formula  symmetry  case  functional  result
BaCeO2F2  R3m  -  HSE03  calculated minimum vertical band gap 3.263 eV
Pb2HfTiO6  I4/m  -  r²SCAN  E_form -2.63 eV per atom
BiSbSeTe2  C2/m  sheet, 2 layers  HSE06@PBE  electron affinity χ 4.29 eV
hexagonal MgMn₆Sn₅Ge  P6mm, #183  -  r²SCAN  E_form -0.04 eV per atom